Simulation summary

[TPSS] Ba4SrO5 [I4/m, no. 87] (remark: doubtful: it includes the strain energy of another functional's geometry): formation enthalpy = -2.62 eV/atom
[r²SCAN] aluminum orthoniobate [F-43m, no. 216], at 6 GPa: lowest optical phonon frequency at Γ (imaginary shown as negative) = -132.9 1/cm, ε∞ (isotropic average) = 2.226, static refractive index n(0) averaged over directions = 1.492, optical birefringence (extraordinary minus ordinary) = 0.000
[HSE] ZrNbRe2 [P4/mmm, no. 123]: DOS within ~0.2 eV of EF = 0.478 states/eV per atom, average Fermi velocity = 6.219 10⁵ m/s
[PET-MAD-S 1.6 (machine-learned potential)] Rb2Na2TiSe4 [C222]: formation enthalpy = -1.39 eV/atom
[HSE] CsVOBr3Cl [P1, no. 1]: cell volume per atom = 33.9 Å^3/atom
[GGA-PBEsol] Ga5AlAs2Sb4 [P3m1, no. 156], on the lattice of Ga5AlP2Sb4 (remark: without LO-TO splitting): maximum zone-center phonon frequency (no LO-TO splitting) = 340 1/cm
[PET-OMat-S (machine-learned potential)] YRu2P2 [I4/mmm, no. 139], +3.38% shear strain between [100] and [001]: strain-induced change in total energy = 4.768 meV/atom, shear stress σs = 2.834 GPa
[PET-OMat-S (machine-learned potential)] Rb2HfBr4I2 [C2/m] (remark: without LO-TO splitting): maximum zone-center phonon frequency (no LO-TO splitting) = 188 1/cm